DFT results

When ZrNd$_4$N$_5$ in No. 79 is calculated with r2SCAN (remark: 4f moments left out), the net magnetization is 0.00 μ_B/atom.
When BaNb4O11 in P6322 is calculated with DD-r²SCANH with spin-orbit coupling, the excess of the smallest direct bandgap over the fundamental bandgap at the DD-r2SCANH level is 0.18 eV.
We ran PBEsol on the (132) surface of Pd$_5$TcSc$_6$ in No. 65 and found that its surface energy per unit area is 1.51 J m⁻².
We ran HSE06 on TlRbSiS$_3$ in No. 12 and found that its net magnetization is 0.00 μ_B/atom.